Calculations on CaNdInBr6 (P-31c, No. 163) with r²SCAN+rVV10 (remark: 4f levels left out) yield a convex hull distance ΔE_hull of 54 meV per atom and a calculated density of 3.95 g/cm3. With r²SCAN+rVV10, we obtain for La2MgCoTe (P4/mmm, No. 123) a R(450 nm) of 43 %, a R(550 nm) of 35 %, a R(633 nm) of 37 % and a R(650 nm) of 38 %. With r2SCAN meta-GGA, we obtain for Pd5Bi6 (Immm, No. 71) an imaginary dielectric function ε2 (interband only) at 3 eV of 13 and an imaginary dielectric function ε2 (interband only) at 5 eV of 8.8. With r²SCAN+rVV10, we obtain for Rb2CdCl4 (I4/mmm) a mean atoms-in-molecules (AIM) basin volume for Rb of 29.1 Å³, a mean atoms-in-molecules (AIM) basin volume for Cd of 15.0 Å³ and a mean atoms-in-molecules (AIM) basin volume for Cl of 33.5 Å³. With r2SCAN meta-GGA, we obtain for CaLaAl4 (F-43m) (remark: metallic, and in good metals electrons carry most of the heat) a ratio of bulk to shear moduli (K/G) of 1.56, a longitudinal wave velocity of 5.74 km/s, a transverse acoustic velocity of 3.38 km/s, a mean sound speed of 3.74 km/s, a TD of 398 K and a minimum phonon thermal conductivity of 0.89 W/m-K. With r2SCAN meta-GGA, we obtain for Li2CeCu2S4 (C2/m, No. 12) an electron DOS mass mde of 30 m_e, an effective conduction band density of states (300 K) of 4e+21 per cm³, an energy distance from the lowest conduction band to the next of 0.01 eV, a mh of 1.5 m_e, a valence band DOS mass of 5.3 m_e and an effective density of states for holes at T = 300 K of 3.1e+20 per cm³. With r²SCAN shifted to the HSE06 gap, we obtain for K2NiF4-type Rb2MgF4 (I4/mmm) a lowest photon energy with direct absorption coefficient α_dir ≥ 1 μm⁻¹ of 8.76 eV, a theoretical absorption onset energy minus bandgap of 0.16 eV, a lowest photon energy with direct absorption coefficient α_dir ≥ 10 μm⁻¹ of 9.47 eV, an α at 589 nm (direct transitions only) of 0.00 per μm and an ideal solar conversion efficiency of a 0.5 micron thick PV cell without phonon-assisted absorption of 0.0 %. Calculations on SrIn (I4/mmm, No. 139) with r2SCAN meta-GGA yield a bare plasma frequency ωpl of 3.39 eV, a square root of the mean-square Fermi velocity of 5.48 ×10⁵ m/s, a figure of merit ρ0λ of 24.3 ×10⁻¹⁶ Ω m², a min. plasma freq. of 2.55 eV, a highest plasma frequency ωp in any direction of 4.63 eV and a ρλ product along the best axis of 12.8 ×10⁻¹⁶ Ω m². With r2SCAN meta-GGA, we obtain for K5ClF4 (R-3m, No. 166) an electron band mass of 0.57 m_e. With r²SCAN+U, we obtain for LuCuB5O10 (Ibam) a magnetic moment per atom of 0.06 μB per atom. Calculations on NaTi2O2(AsO4) (C2/c, No. 15) with r2SCAN meta-GGA yield a theoretical band gap of 3.28 eV. Calculations on Li2Fe2NpO6 (C2/m) with r²SCAN+U yield an effective hole mass along the crystallographic c axis of 4.6 m_e.